First-principles data

Crystal  Space group  System  Functional  Remark  Result
amorphous InGaZnO4 with 6.9 OH per nm²  -  band of the O-H stretch of hydrogen-bonded OH bonded to two Zn (the lower in wavenumber of 2 such; one mode per cell) at the reacting site after the step O-MoO2Cl* + H2O → O-MoO2(OH)* + HCl (earlier: MoO2Cl2 binds at O-H and loses Cl as HCl), 1.2 nm² cell  rev-vdW-DF2  such values missed their lab check in r2SCAN+rVV10; one small patch, and a learned potential made the glass; the product may have lower forms  harmonic frequency 3341 cm⁻¹
bare Ta(110) surface  -  ordered monolayer of the thiol C11H24S (R-SH → RS* + ½ H2, R = undecyl)  r2SCAN+rVV10 on rev-vdW-DF2 geometries  not checked against measurements; a small difference, which magnifies errors  ΔE per added molecule (3.72 → 4.35 molecules/nm², ΔE < 0 favorable) -3.4 eV; ΔE per added molecule (4.35 → 5.21 molecules/nm², ΔE < 0 favorable) -3.0 eV
α-quartz SiO2  P3221  Ga on Si's site next to interstitial Li, charge +1, spin 1/2, about C1 symmetry, nucleus: Ga with 4 O at 1.74 to 1.93 Å and 1 Li at 2.63 Å, part of the defect, 1.93 Å from the atom with the most spin  DD-PBE0 on HSE06 geometries  HSE06, which gave the structure, may spread the hole too far; the isotropic part lacks core polarization  ⁶⁹Ga isotropic hyperfine coupling -58.8 MHz; ⁶⁹Ga anisotropic hyperfine parameter b (A∥ = a + 2b) -1.36 MHz
reaction Ti(N(CH3)2)4(g) + Si2H6(g) → TiSi2(s) + 2 HN(CH3)2(g) + 2 CH3NCH2(g) + 3 H2(g)  -  -  ωB97M-V with measured sublimation enthalpies and rev-vdW-DF2's formation energy of the solid  this method missed its lab check  enthalpy of reaction at 298 K 1.00 eV
IrSi (iridium silicide)  Pnma, no. 62  MnP-type, b < a < c, uniaxial tension along [100], all other stress components relaxed  r2SCAN  not checked against measurements  critical engineering strain εc at peak tensile stress 5.6 %
decomposition of surface-bound CH3CH2I to surface-bound C2H5 and I on Rh(111) with 3.0 coadsorbed CH2CHCH2 per nm²  -  cell cross-section 1.01 nm^2  RPBE//rev-vdW-DF2  the reactant is unbound in this method, so this means little  barrier height from the adsorbed reactant to the transition state 0.85 eV
B1 MgO  -  defect pair of a fluorine dopant on an oxygen site and a titanium dopant on a magnesium site, charge 0, spin 3/2, about Cs symmetry, nucleus: O with 6 Mg at 2.10 to 2.13 Å, 3.58 Å from the atom with the most spin, mean of 2 alike  r2SCAN on HSE06 geometries  -  nuclear quadrupole coupling constant of ¹⁷O 0.40 MHz; ∫(ρ↑ − ρ↓) dV over the atom's Voronoi cell 0.011 electrons
Ti2AlC  P63/mmc  P migration by the interstitial mechanism, in the slowest direction, along [001]  r2SCAN+rVV10 + harmonic transition-state theory on rescaled r2SCAN geometries and vibrations  not checked against measurements; most of the impurity would be trapped at vacancies, so a measured diffusivity would be lower  base-10 logarithm of the diffusivity D (m²/s) at 100 °C -83.5; base-10 logarithm of the diffusivity D (m²/s) at 400 °C -48.9; base-10 logarithm of the diffusivity D (m²/s) at 800 °C -32.8; diffusion Ea (local Arrhenius slope, 400 °C) 5.75 eV; log₁₀[D₀/(m² s⁻¹)] at 400 °C -5.8
an N vacancy near the interface of pseudomorphic Al0.5Ga0.5N on GaN(0001)  -  1.6 Å into the GaN from interface 1, the Ga face, (0001), of GaN against Al0.5Ga0.5N, total charge +2, reaction: H in the N vacancy → the vacancy + H on a nearby anion  r2SCAN  one path at one site in one model; only H's modes are counted; not checked against measurements  ΔE_ZPE‡ (forward, H) 0.011 eV; change in forward barrier height due to zero-point energy, deuterated 0.008 eV; ZPVE correction to the reverse reaction barrier with H -0.157 eV; ΔZPE of the reverse barrier with deuterium -0.111 eV; zero-point energy contribution to ΔE of reaction, with hydrogen 0.168 eV; ZPE correction to the reaction energy (D) 0.119 eV
an O vacancy with added 2 H near the interface of HfO2 on Si(001)  -  2.7 Å into the amorphous HfO2 from interface 1, the upper (001) face of Si against HfO2  HISS  one site in one model; shallow levels aren't counted; the passivant doesn't stay bonded at the defect  stable defect charge at EF − EV = 0, with EV that of Si 4 e; stable charge state with the Fermi level at the conduction band minimum of Si 0.00 e
rutile TiO2 supercell (16 formula units) with 1 La and 1 V substituting for Ti atoms  -  stress-free P1 phase, most stable arrangement tested, ideal rutile frame with a ≤ b, single-domain state at fixed strain and 0 K  r2SCAN+rVV10 with PBEsol's Born charges and ε∞  this method missed its lab check; the rutile cell is partly reconstructed; the rutile cell can't hold a distortion that may lower it; the cell is polar, so this may be a frozen ferroelectric's response; undoped rutile TiO2 comes out much too soft  smallest principal component of the static permittivity tensor 67.4; middle eigenvalue of the static dielectric tensor 152; largest principal component of the total (electronic + ionic) static dielectric tensor 194
β-Si3N4(0001) slab with 6.0 NH2 and 6.0 NH surface sites per nm²  -  reaction N-H* + PO(OMe)3 → N-PO(OMe)2* + MeOH (first ligand exchange), slab area 1.50 nm² per cell  rev-vdW-DF2//r2SCAN+rVV10  not checked against measurements  E_ads before reaction (negative = bound) -0.59 eV; E_rxn (non-interacting reactants to non-interacting products) -0.24 eV; final-state energy with the by-product desorbed, referenced to the isolated reactants (best site found) -0.37 eV; reaction energy ΔE from non-interacting reactants to adsorbed products, desorption not included -0.60 eV; volatile by-product desorption energy 0.36 eV
Si-H bond oxidation of SiH3-H by H2O2 together with F⁻ in water  -  stepwise oxidation mechanism, with 3 additional explicit waters, etchant as a preformed complex at 1 M  DLPNO-CCSD(T)/CBS//B3LYP-D4 plus ωB97M-V/SMD solvation  this method missed its lab check; the change with temperature is unreliable  log10 of the pseudo-first-order Eyring rate constant per bond in s⁻¹ at 80 °C and 1 mol/L preassociated etchant -5.7
bare AlN(10-10)  -  surface N atom (bonded to 3 Al, and to Al of the adsorbate; level with the adsorbate-free surface's top heavy atom; one of 2 alike) beside reacted AlEt3 (split into C4H10Al (on Al and N) and C2H5 (on Al)), coverage 1.08 per nm²  r2SCAN+rVV10  other products may be lower  minimum N–Al bond length 1.86 angstrom; longest N–Al bond length 1.88 angstrom; distance from surface N to the bonded Al atom of the adsorbate 1.92 angstrom
HfF4(100)  -  ligand transfer F* + AlCl3 → Cl* + AlFCl2, which hands Cl to a top Hf atom (originally bonded to 6 F), 1.52 nm² cell  r2SCAN+rVV10  not checked against measurements  reactant adsorption energy before reaction (negative means binding) -1.80 eV; energy of the separated products relative to the separated reactants 0.00 eV; final-state energy before desorption, relative to the separated reactants -2.04 eV; ΔE_des of the gaseous product 2.04 eV
hydroxylated Al2O3(0001) of the α phase, with 15.3 bridging OH groups per nm²  -  reaction O-GaEt2* + H2O → O-GaEt(OH)* + C2H6 (co-reactant's ligand exchange; following O-H* + GaEt3 → O-GaEt2* + C2H6; the grafted Ga is bonded to one O and one OH of the surface), slab area 1.37 nm² per cell  transition-state theory on r2SCAN+rVV10  this method missed its lab check on barriers  log10 k for the surface reaction of the adsorbed reactant (k in s⁻¹, 300 °C) 4.6; log10 k for the surface reaction of the adsorbed reactant (k in s⁻¹, 400 °C) 5.9